Relaxed structures from a DFT study of the etch step (*Si)2(*SiH)Si(OCH3) + HCl(g) → (*Si)2SiCl(OCH3) + *SiH2 (HCl breaking the Si-Si dimer bond) on Si(100)-(2×1), with one H on each dimer atom

They can include metastable forms, forms that only their symmetry keeps from distorting, and reference structures, such as a clean host or a free molecule. Many lattices were held, and may come from another functional. Learned potentials proposed many of the starting structures, and made any amorphous part.

A slab (1 C, 26 H, 1 O and 56 Si atoms), relaxed in r2SCAN+rVV10 with the first 32 atoms held:
84
Lattice="10.8715 0 0 0 10.8715 0 0 0 25" pbc="T T F"
H 0.806 0.806 6.005
H 6.239 0.804 6
H 1.912 1.912 6.005
H 7.35 1.914 6
H 3.524 3.524 6.005
H 8.957 3.522 6
H 4.63 4.63 6.005
H 10.068 4.632 6
H 0.804 6.239 6
H 6.242 6.242 6.005
H 7.348 7.348 6.005
H 1.914 7.35 6
H 3.522 8.957 6
H 8.959 8.959 6.005
H 4.632 10.068 6
H 10.066 10.066 6.005
Si 0 0 6.928
Si 5.436 0 6.928
Si 2.718 2.718 6.928
Si 8.154 2.718 6.928
Si 0 5.436 6.928
Si 5.436 5.436 6.928
Si 2.718 8.154 6.928
Si 8.154 8.154 6.928
Si 4.077 1.359 8.287
Si 9.513 1.359 8.287
Si 1.359 4.077 8.287
Si 6.795 4.077 8.287
Si 4.077 6.795 8.287
Si 9.513 6.795 8.287
Si 1.359 9.513 8.287
Si 6.795 9.513 8.287
Si 8.131 0.023 9.642
Si 5.46 2.694 9.642
Si 10.849 2.742 9.642
Si 8.175 5.414 9.641
Si 2.695 5.459 9.643
Si 0.023 8.13 9.642
Si 5.412 8.176 9.642
Si 2.74 10.851 9.641
Si 1.362 1.363 10.917
Si 4.077 4.075 10.914
Si 6.792 6.793 10.918
Si 9.512 9.511 10.915
Si 6.796 1.358 11.082
Si 9.512 4.08 11.078
Si 1.359 6.796 11.082
Si 4.073 9.511 11.078
Si 0.001 0.001 12.226
Si 2.723 2.72 12.236
Si 5.434 5.43 12.232
Si 8.153 8.152 12.231
Si 8.159 2.719 12.477
Si 0 5.436 12.48
Si 2.718 8.153 12.482
Si 5.434 10.866 12.476
Si 9.593 1.286 13.716
Si 4.006 1.428 13.721
Si 1.437 4.008 13.724
Si 6.724 4.149 13.719
Si 4.148 6.715 13.723
Si 9.436 6.871 13.725
Si 6.866 9.433 13.718
Si 1.281 9.591 13.722
Si 2.211 0.508 14.939
Si 0.509 2.213 14.937
Si 4.953 3.201 14.941
Si 3.255 4.898 14.949
Si 7.645 5.941 14.94
Si 5.941 7.643 14.937
Si 10.351 8.676 14.935
Si 8.651 10.375 14.929
H 2.586 0.128 16.334
H 0.129 2.586 16.332
H 5.326 2.831 16.338
H 8.022 5.565 16.334
H 0.963 6.036 16.326
H 5.566 8.021 16.332
H 10.705 8.327 16.342
H 8.278 10.749 16.325
O 2.892 5.262 16.522
H 2.264 7.25 16.452
C 1.926 6.266 16.805
H 1.781 6.306 17.886

A slab (1 C, 26 H, 1 O and 56 Si atoms), relaxed in r2SCAN+rVV10 with the first 32 atoms held:
84
Lattice="10.8715 0 0 0 10.8715 0 0 0 27.5" pbc="T T F"
H 0.806 0.806 6.005
H 6.239 0.804 6
H 1.912 1.912 6.005
H 7.35 1.914 6
H 3.524 3.524 6.005
H 8.957 3.522 6
H 4.63 4.63 6.005
H 10.068 4.632 6
H 0.804 6.239 6
H 6.242 6.242 6.005
H 7.348 7.348 6.005
H 1.914 7.35 6
H 3.522 8.957 6
H 8.959 8.959 6.005
H 4.632 10.068 6
H 10.066 10.066 6.005
Si 0 0 6.928
Si 5.436 0 6.928
Si 2.718 2.718 6.928
Si 8.154 2.718 6.928
Si 0 5.436 6.928
Si 5.436 5.436 6.928
Si 2.718 8.154 6.928
Si 8.154 8.154 6.928
Si 4.077 1.359 8.287
Si 9.513 1.359 8.287
Si 1.359 4.077 8.287
Si 6.795 4.077 8.287
Si 4.077 6.795 8.287
Si 9.513 6.795 8.287
Si 1.359 9.513 8.287
Si 6.795 9.513 8.287
Si 8.131 0.023 9.641
Si 5.459 2.694 9.641
Si 10.849 2.741 9.642
Si 8.176 5.413 9.641
Si 2.695 5.459 9.642
Si 0.023 8.13 9.642
Si 5.412 8.176 9.642
Si 2.741 10.85 9.641
Si 1.361 1.362 10.916
Si 4.077 4.075 10.913
Si 6.792 6.792 10.916
Si 9.513 9.511 10.914
Si 6.795 1.358 11.081
Si 9.513 4.079 11.077
Si 1.359 6.795 11.082
Si 4.073 9.511 11.078
Si 2.722 2.719 12.234
Si 5.434 5.43 12.232
Si 8.154 8.151 12.228
Si 0.002 10.87 12.227
Si 8.16 2.718 12.476
Si 0 5.434 12.481
Si 2.718 8.152 12.482
Si 5.435 10.865 12.476
Si 9.593 1.285 13.715
Si 4.005 1.426 13.718
Si 1.437 4.006 13.725
Si 6.726 4.147 13.717
Si 4.148 6.713 13.724
Si 9.435 6.87 13.723
Si 6.867 9.431 13.716
Si 1.281 9.588 13.723
Si 2.212 0.506 14.939
Si 0.509 2.21 14.937
Si 4.956 3.197 14.938
Si 3.259 4.894 14.949
Si 7.645 5.939 14.938
Si 5.941 7.641 14.937
Si 10.35 8.674 14.935
Si 8.651 10.374 14.928
H 2.588 0.127 16.333
H 0.128 2.584 16.331
H 5.327 2.826 16.335
H 8.024 5.562 16.332
H 5.566 8.021 16.331
H 10.705 8.321 16.341
H 8.277 10.749 16.323
H 0.958 5.989 16.365
O 2.904 5.248 16.525
H 2.241 7.224 16.454
C 1.927 6.238 16.821
H 1.806 6.284 17.905

A slab (1 C, 1 Cl, 27 H, 1 O and 56 Si atoms), relaxed in r2SCAN+rVV10 with the first 32 atoms held:
86
Lattice="10.8715 0 0 0 10.8715 0 0 0 27.5" pbc="T T F"
H 0.806 0.806 6.005
H 6.239 0.804 6
H 1.912 1.912 6.005
H 7.35 1.914 6
H 3.524 3.524 6.005
H 8.957 3.522 6
H 4.63 4.63 6.005
H 10.068 4.632 6
H 0.804 6.239 6
H 6.242 6.242 6.005
H 7.348 7.348 6.005
H 1.914 7.35 6
H 3.522 8.957 6
H 8.959 8.959 6.005
H 4.632 10.068 6
H 10.066 10.066 6.005
Si 0 0 6.928
Si 5.436 0 6.928
Si 2.718 2.718 6.928
Si 8.154 2.718 6.928
Si 0 5.436 6.928
Si 5.436 5.436 6.928
Si 2.718 8.154 6.928
Si 8.154 8.154 6.928
Si 4.077 1.359 8.287
Si 9.513 1.359 8.287
Si 1.359 4.077 8.287
Si 6.795 4.077 8.287
Si 4.077 6.795 8.287
Si 9.513 6.795 8.287
Si 1.359 9.513 8.287
Si 6.795 9.513 8.287
Si 8.131 0.023 9.642
Si 5.46 2.694 9.642
Si 10.848 2.742 9.641
Si 8.175 5.414 9.641
Si 2.695 5.459 9.643
Si 0.023 8.131 9.642
Si 5.412 8.175 9.642
Si 2.74 10.85 9.641
Si 1.358 1.361 10.915
Si 4.079 4.077 10.914
Si 6.793 6.794 10.917
Si 9.513 9.512 10.914
Si 6.796 1.359 11.082
Si 9.512 4.079 11.078
Si 1.359 6.795 11.082
Si 4.074 9.512 11.077
Si 0.001 0 12.228
Si 2.721 2.719 12.229
Si 5.44 5.428 12.233
Si 8.153 8.153 12.229
Si 8.159 2.72 12.48
Si 10.867 5.439 12.48
Si 2.719 8.155 12.481
Si 5.436 10.865 12.475
Si 9.591 1.284 13.718
Si 4.003 1.426 13.712
Si 1.427 4.001 13.719
Si 6.729 4.152 13.727
Si 4.157 6.721 13.719
Si 9.43 6.871 13.725
Si 6.865 9.43 13.718
Si 1.281 9.59 13.723
Si 2.214 0.507 14.939
Si 0.508 2.207 14.941
Si 4.955 3.192 14.935
Si 3.257 4.892 14.911
Si 10.348 8.675 14.933
Si 8.648 10.374 14.93
Si 7.648 5.943 14.956
Si 5.944 7.646 14.95
H 2.592 0.128 16.332
H 0.129 2.586 16.333
H 5.304 2.815 16.334
H 8.05 5.566 16.341
H 2.188 7.216 16.274
H 5.554 8.043 16.332
H 10.706 8.323 16.339
H 8.277 10.748 16.326
O 2.904 5.267 16.509
H 0.942 5.961 16.531
C 1.949 6.289 16.811
H 4.233 5.319 17.55
H 1.985 6.476 17.885
Cl 5.307 5.416 18.308

A slab (1 C, 1 Cl, 27 H, 1 O and 56 Si atoms), relaxed in r2SCAN+rVV10 with the first 32 atoms held:
86
Lattice="10.8715 0 0 0 10.8715 0 0 0 27.5" pbc="T T F"
H 0.806 0.806 6.005
H 6.239 0.804 6
H 1.912 1.912 6.005
H 7.35 1.914 6
H 3.524 3.524 6.005
H 8.957 3.522 6
H 4.63 4.63 6.005
H 10.068 4.632 6
H 0.804 6.239 6
H 6.242 6.242 6.005
H 7.348 7.348 6.005
H 1.914 7.35 6
H 3.522 8.957 6
H 8.959 8.959 6.005
H 4.632 10.068 6
H 10.066 10.066 6.005
Si 0 0 6.928
Si 5.436 0 6.928
Si 2.718 2.718 6.928
Si 8.154 2.718 6.928
Si 0 5.436 6.928
Si 5.436 5.436 6.928
Si 2.718 8.154 6.928
Si 8.154 8.154 6.928
Si 4.077 1.359 8.287
Si 9.513 1.359 8.287
Si 1.359 4.077 8.287
Si 6.795 4.077 8.287
Si 4.077 6.795 8.287
Si 9.513 6.795 8.287
Si 1.359 9.513 8.287
Si 6.795 9.513 8.287
Si 8.129 0.025 9.643
Si 0.003 2.732 9.642
Si 5.461 2.692 9.645
Si 8.159 5.42 9.635
Si 2.693 5.462 9.646
Si 0.022 8.133 9.64
Si 5.419 8.153 9.641
Si 2.734 10.867 9.641
Si 4.078 4.078 10.917
Si 9.514 9.515 10.913
Si 1.396 1.389 10.968
Si 9.517 4.081 11.023
Si 6.77 6.761 10.955
Si 4.069 9.504 11.03
Si 6.794 1.359 11.087
Si 1.357 6.802 11.082
Si 0.011 0.005 12.226
Si 8.144 8.149 12.218
Si 2.768 2.77 12.315
Si 5.406 5.383 12.3
Si 8.192 2.744 12.435
Si 10.828 5.442 12.438
Si 5.405 10.837 12.436
Si 2.722 8.185 12.458
Si 9.592 1.294 13.693
Si 4.031 1.389 13.747
Si 1.358 4.035 13.72
Si 6.773 4.12 13.744
Si 4.145 6.765 13.719
Si 9.424 6.875 13.709
Si 6.858 9.435 13.691
Si 1.278 9.594 13.726
H 6.819 1.335 14.888
Si 0.489 2.215 14.946
Si 5.955 7.655 14.94
Si 10.334 8.673 14.914
Si 8.651 10.373 14.889
Si 2.201 0.516 14.952
Si 5.766 2.39 14.976
Si 2.638 5.511 15.01
Si 7.654 5.945 14.952
O 1.65 6.533 15.84
H 0.098 2.583 16.337
H 8.04 5.589 16.348
H 5.582 8.045 16.332
H 2.423 8.398 16.343
H 10.609 8.357 16.339
H 8.293 10.73 16.294
H 2.557 0.145 16.354
H 5.571 2.588 16.429
Cl 3.649 4.439 16.48
C 2.205 7.431 16.808
H 3.123 7.029 17.247
H 1.467 7.572 17.599

A slab (1 C, 1 Cl, 27 H, 1 O and 56 Si atoms), relaxed in r2SCAN+rVV10 with the first 32 atoms held:
86
Lattice="10.8715 0 0 0 10.8715 0 0 0 27.5" pbc="T T F"
H 0.806 0.806 6.005
H 6.239 0.804 6
H 1.912 1.912 6.005
H 7.35 1.914 6
H 3.524 3.524 6.005
H 8.957 3.522 6
H 4.63 4.63 6.005
H 10.068 4.632 6
H 0.804 6.239 6
H 6.242 6.242 6.005
H 7.348 7.348 6.005
H 1.914 7.35 6
H 3.522 8.957 6
H 8.959 8.959 6.005
H 4.632 10.068 6
H 10.066 10.066 6.005
Si 0 0 6.928
Si 5.436 0 6.928
Si 2.718 2.718 6.928
Si 8.154 2.718 6.928
Si 0 5.436 6.928
Si 5.436 5.436 6.928
Si 2.718 8.154 6.928
Si 8.154 8.154 6.928
Si 4.077 1.359 8.287
Si 9.513 1.359 8.287
Si 1.359 4.077 8.287
Si 6.795 4.077 8.287
Si 4.077 6.795 8.287
Si 9.513 6.795 8.287
Si 1.359 9.513 8.287
Si 6.795 9.513 8.287
Si 8.13 0.023 9.642
Si 5.459 2.693 9.642
Si 10.85 2.742 9.641
Si 8.176 5.413 9.64
Si 2.695 5.458 9.643
Si 0.023 8.13 9.642
Si 5.412 8.177 9.641
Si 2.741 10.85 9.641
Si 1.361 1.361 10.916
Si 4.076 4.074 10.915
Si 6.794 6.795 10.913
Si 9.512 9.512 10.913
Si 6.794 1.358 11.082
Si 9.514 4.079 11.077
Si 1.359 6.795 11.082
Si 4.074 9.512 11.078
Si 0.001 -0.001 12.225
Si 2.724 2.715 12.237
Si 5.437 5.431 12.227
Si 8.154 8.152 12.228
Si 8.162 2.717 12.473
Si 0 5.436 12.481
Si 2.715 8.157 12.481
Si 5.433 10.866 12.48
Si 9.596 1.286 13.713
Si 4.001 1.423 13.728
Si 1.432 3.999 13.726
Si 6.729 4.15 13.71
Si 4.156 6.724 13.716
Si 9.436 6.872 13.724
Si 6.869 9.434 13.718
Si 1.282 9.596 13.723
Si 4.966 3.196 14.935
Si 3.268 4.895 14.912
Si 7.648 5.938 14.939
Si 5.947 7.642 14.94
Si 10.351 8.677 14.933
Si 8.652 10.378 14.929
Si 2.21 0.505 14.957
Si 0.505 2.208 14.951
H 2.586 0.1 16.34
H 0.097 2.592 16.331
H 5.341 2.849 16.335
H 8.025 5.557 16.332
H 0.954 5.962 16.333
H 5.565 8.019 16.333
H 10.707 8.322 16.339
H 8.279 10.753 16.324
O 2.913 5.258 16.513
H 2.217 7.218 16.471
C 1.904 6.226 16.815
H 2.823 3.92 17.533
H 1.766 6.244 17.897
Cl 2.691 2.828 18.259

A slab (1 C, 1 Cl, 27 H, 1 O and 56 Si atoms), relaxed in r2SCAN+rVV10 with the first 32 atoms held:
86
Lattice="10.8715 0 0 0 10.8715 0 0 0 27.5" pbc="T T F"
H 0.806 0.806 6.005
H 6.239 0.804 6
H 1.912 1.912 6.005
H 7.35 1.914 6
H 3.524 3.524 6.005
H 8.957 3.522 6
H 4.63 4.63 6.005
H 10.068 4.632 6
H 0.804 6.239 6
H 6.242 6.242 6.005
H 7.348 7.348 6.005
H 1.914 7.35 6
H 3.522 8.957 6
H 8.959 8.959 6.005
H 4.632 10.068 6
H 10.066 10.066 6.005
Si 0 0 6.928
Si 5.436 0 6.928
Si 2.718 2.718 6.928
Si 8.154 2.718 6.928
Si 0 5.436 6.928
Si 5.436 5.436 6.928
Si 2.718 8.154 6.928
Si 8.154 8.154 6.928
Si 4.077 1.359 8.287
Si 9.513 1.359 8.287
Si 1.359 4.077 8.287
Si 6.795 4.077 8.287
Si 4.077 6.795 8.287
Si 9.513 6.795 8.287
Si 1.359 9.513 8.287
Si 6.795 9.513 8.287
Si 8.13 0.023 9.641
Si 5.46 2.695 9.642
Si 10.849 2.742 9.641
Si 8.173 5.414 9.642
Si 2.695 5.458 9.642
Si 0.026 8.128 9.639
Si 5.411 8.178 9.642
Si 2.741 10.849 9.64
Si 1.36 1.358 10.912
Si 4.077 4.076 10.916
Si 6.789 6.793 10.918
Si 9.515 9.511 10.907
Si 6.795 1.36 11.081
Si 9.509 4.077 11.077
Si 1.361 6.795 11.081
Si 4.077 9.516 11.081
Si 2.727 2.708 12.228
Si 5.43 5.432 12.238
Si 8.16 8.151 12.22
Si 0 10.87 12.223
Si 5.435 0.002 12.483
Si 8.155 2.717 12.481
Si 10.868 5.435 12.475
Si 2.716 8.161 12.48
Si 9.593 1.28 13.713
Si 4.003 1.433 13.734
Si 1.422 3.985 13.703
Si 6.719 4.149 13.723
Si 4.149 6.732 13.731
Si 9.44 6.871 13.718
Si 6.883 9.439 13.705
Si 1.283 9.597 13.718
Si 0.501 2.205 14.945
Si 4.935 3.226 14.947
Si 3.202 4.921 14.912
Si 7.651 5.94 14.935
Si 5.961 7.654 14.926
Si 10.369 8.66 14.935
Si 8.666 10.364 14.934
Si 2.209 0.506 14.953
H 2.583 0.106 16.338
H 0.094 2.598 16.323
H 5.307 2.872 16.347
H 8.023 5.57 16.333
H 5.609 8.058 16.319
H 10.749 8.281 16.329
H 8.282 10.74 16.326
O 2.635 5.29 16.451
H 3.135 7.268 16.85
C 3.249 6.274 17.291
H 2.505 3.921 17.44
H 4.314 6.061 17.435
Cl 2.565 2.889 18.261
H 2.743 6.242 18.257

A slab (1 C, 1 Cl, 27 H, 1 O and 56 Si atoms), relaxed in r2SCAN+rVV10 with the first 32 atoms held:
86
Lattice="10.8715 0 0 0 10.8715 0 0 0 27.5" pbc="T T F"
H 0.806 0.806 6.005
H 6.239 0.804 6
H 1.912 1.912 6.005
H 7.35 1.914 6
H 3.524 3.524 6.005
H 8.957 3.522 6
H 4.63 4.63 6.005
H 10.068 4.632 6
H 0.804 6.239 6
H 6.242 6.242 6.005
H 7.348 7.348 6.005
H 1.914 7.35 6
H 3.522 8.957 6
H 8.959 8.959 6.005
H 4.632 10.068 6
H 10.066 10.066 6.005
Si 0 0 6.928
Si 5.436 0 6.928
Si 2.718 2.718 6.928
Si 8.154 2.718 6.928
Si 0 5.436 6.928
Si 5.436 5.436 6.928
Si 2.718 8.154 6.928
Si 8.154 8.154 6.928
Si 4.077 1.359 8.287
Si 9.513 1.359 8.287
Si 1.359 4.077 8.287
Si 6.795 4.077 8.287
Si 4.077 6.795 8.287
Si 9.513 6.795 8.287
Si 1.359 9.513 8.287
Si 6.795 9.513 8.287
Si 8.131 0.024 9.642
Si 5.46 2.694 9.642
Si 10.848 2.742 9.641
Si 8.175 5.413 9.64
Si 2.696 5.459 9.643
Si 0.024 8.13 9.641
Si 5.412 8.175 9.641
Si 2.74 10.849 9.64
Si 1.359 1.36 10.913
Si 4.08 4.077 10.914
Si 6.793 6.793 10.915
Si 9.514 9.512 10.912
Si 6.797 1.36 11.082
Si 9.512 4.079 11.077
Si 1.36 6.795 11.082
Si 4.074 9.511 11.076
Si 0.001 0 12.227
Si 2.723 2.717 12.227
Si 5.44 5.429 12.235
Si 8.154 8.153 12.225
Si 8.159 2.721 12.481
Si 10.867 5.439 12.479
Si 2.719 8.154 12.482
Si 5.436 10.864 12.473
Si 9.592 1.284 13.717
Si 4.004 1.425 13.711
Si 1.428 3.998 13.714
Si 6.73 4.153 13.727
Si 4.157 6.721 13.723
Si 9.43 6.872 13.722
Si 6.867 9.43 13.713
Si 1.281 9.589 13.722
Si 2.215 0.506 14.938
Si 0.51 2.206 14.939
Si 4.958 3.19 14.936
Si 3.257 4.886 14.909
Si 5.946 7.648 14.949
Si 10.348 8.675 14.932
Si 8.648 10.374 14.929
Si 7.649 5.944 14.956
H 2.593 0.127 16.331
H 0.134 2.588 16.332
H 5.308 2.816 16.335
H 8.052 5.567 16.339
H 5.561 8.057 16.328
H 10.705 8.321 16.338
H 8.274 10.748 16.324
H 0.943 5.975 16.428
H 2.223 7.221 16.367
O 2.89 5.246 16.509
C 1.929 6.261 16.811
H 4.23 5.349 17.513
H 1.88 6.366 17.896
Cl 5.33 5.494 18.229

A slab (1 C, 1 Cl, 27 H, 1 O and 56 Si atoms), relaxed in r2SCAN+rVV10 with the first 32 atoms held:
86
Lattice="10.8715 0 0 0 10.8715 0 0 0 27.5" pbc="T T F"
H 0.806 0.806 6.005
H 6.239 0.804 6
H 1.912 1.912 6.005
H 7.35 1.914 6
H 3.524 3.524 6.005
H 8.957 3.522 6
H 4.63 4.63 6.005
H 10.068 4.632 6
H 0.804 6.239 6
H 6.242 6.242 6.005
H 7.348 7.348 6.005
H 1.914 7.35 6
H 3.522 8.957 6
H 8.959 8.959 6.005
H 4.632 10.068 6
H 10.066 10.066 6.005
Si 0 0 6.928
Si 5.436 0 6.928
Si 2.718 2.718 6.928
Si 8.154 2.718 6.928
Si 0 5.436 6.928
Si 5.436 5.436 6.928
Si 2.718 8.154 6.928
Si 8.154 8.154 6.928
Si 4.077 1.359 8.287
Si 9.513 1.359 8.287
Si 1.359 4.077 8.287
Si 6.795 4.077 8.287
Si 4.077 6.795 8.287
Si 9.513 6.795 8.287
Si 1.359 9.513 8.287
Si 6.795 9.513 8.287
Si 8.129 0.024 9.642
Si 0 2.736 9.641
Si 5.46 2.694 9.645
Si 8.156 5.421 9.643
Si 2.692 5.46 9.645
Si 0.021 8.13 9.639
Si 5.424 8.15 9.642
Si 2.735 10.867 9.635
Si 4.076 4.077 10.92
Si 9.509 9.508 10.911
Si 1.393 1.386 10.952
Si 9.521 4.085 11.031
Si 6.763 6.757 10.972
Si 4.076 9.509 11.02
Si 6.796 1.361 11.085
Si 1.353 6.796 11.081
Si 0.005 0.009 12.21
Si 8.151 8.14 12.23
Si 2.77 2.75 12.301
Si 5.379 5.388 12.322
Si 8.187 2.751 12.436
Si 2.715 8.197 12.433
Si 5.413 10.833 12.433
Si 10.843 5.431 12.46
Si 9.588 1.292 13.683
Si 4.034 1.379 13.74
Si 1.39 4.007 13.724
Si 4.11 6.799 13.729
Si 9.435 6.873 13.733
Si 6.86 9.431 13.694
Si 1.28 9.602 13.697
Si 6.763 4.124 13.75
Si 2.211 0.493 14.943
H 6.813 1.339 14.903
Si 0.498 2.187 14.932
Si 5.939 7.663 14.95
Si 10.358 8.695 14.909
Si 8.654 10.374 14.885
Si 5.756 2.391 14.982
Si 2.627 5.524 15.021
Si 7.641 5.952 14.957
O 1.568 6.488 15.836
H 2.561 0.105 16.341
H 0.105 2.537 16.33
H 5.576 8.056 16.342
H 10.687 8.449 16.337
H 8.302 10.736 16.29
H 5.543 2.587 16.433
H 8.012 5.594 16.359
Cl 3.709 4.539 16.5
H 0.507 4.882 16.676
C 0.792 5.916 16.899
H 10.759 6.514 17.016
H 1.366 5.933 17.83

A slab (1 C, 1 Cl, 27 H, 1 O and 56 Si atoms), relaxed in r2SCAN+rVV10 with the first 32 atoms held:
86
Lattice="10.8715 0 0 0 10.8715 0 0 0 27.5" pbc="T T F"
H 0.806 0.806 6.006
H 6.239 0.804 6
H 1.912 1.912 6.006
H 7.35 1.914 6
H 3.524 3.524 6.006
H 8.957 3.522 6
H 4.63 4.63 6.006
H 10.068 4.632 6
H 0.804 6.239 6
H 6.242 6.242 6.006
H 7.348 7.348 6.006
H 1.914 7.35 6
H 3.522 8.957 6
H 8.959 8.959 6.006
H 4.632 10.068 6
H 10.066 10.066 6.006
Si 0 0 6.928
Si 5.436 0 6.928
Si 2.718 2.718 6.928
Si 8.154 2.718 6.928
Si 0 5.436 6.928
Si 5.436 5.436 6.928
Si 2.718 8.154 6.928
Si 8.154 8.154 6.928
Si 4.077 1.359 8.287
Si 9.513 1.359 8.287
Si 1.359 4.077 8.287
Si 6.795 4.077 8.287
Si 4.077 6.795 8.287
Si 9.513 6.795 8.287
Si 1.359 9.513 8.287
Si 6.795 9.513 8.287
Si 8.129 0.025 9.643
Si 0.004 2.731 9.643
Si 5.46 2.693 9.645
Si 8.159 5.419 9.635
Si 2.693 5.462 9.646
Si 0.022 8.133 9.64
Si 5.42 8.153 9.642
Si 2.734 10.868 9.642
Si 4.077 4.078 10.918
Si 9.513 9.514 10.913
Si 1.396 1.389 10.97
Si 9.516 4.078 11.022
Si 6.769 6.759 10.956
Si 4.07 9.504 11.03
Si 6.793 1.359 11.087
Si 1.357 6.802 11.082
Si 0.01 0.004 12.227
Si 8.143 8.147 12.218
Si 2.767 2.772 12.317
Si 5.404 5.382 12.303
Si 8.191 2.743 12.435
Si 10.828 5.439 12.436
Si 5.405 10.836 12.437
Si 2.722 8.185 12.458
Si 9.591 1.293 13.694
Si 4.03 1.389 13.748
Si 1.355 4.036 13.723
Si 6.772 4.118 13.745
Si 4.142 6.765 13.721
Si 9.422 6.871 13.707
Si 6.857 9.433 13.692
Si 1.278 9.593 13.728
H 6.819 1.332 14.895
Si 0.488 2.214 14.948
Si 5.955 7.652 14.943
Si 10.332 8.67 14.911
Si 8.65 10.371 14.889
Si 2.2 0.514 14.954
Si 5.766 2.388 14.979
Si 2.631 5.514 15.011
Si 7.654 5.942 14.952
O 1.647 6.543 15.84
H 0.1 2.581 16.341
H 8.043 5.59 16.349
H 5.586 8.042 16.337
H 2.599 8.345 16.28
H 10.596 8.355 16.339
H 8.295 10.725 16.294
H 2.556 0.142 16.356
H 5.568 2.595 16.43
Cl 3.639 4.442 16.482
C 2.223 7.449 16.788
H 3.042 6.978 17.339
H 1.443 7.742 17.491
